DFT results

formula & symmetry & system & method & remark & mean Fermi velocity [10⁵ m/s] \\
\hline
orthorhombic ordered Hf₀.₅Ti₀.₅Si & Cmmm, No. 65 & at p = 20 GPa & RPBE & doubtful & 4.765 \\
In3Ga & Cmmm & - & PBEsol & doubtful & 11.70 \\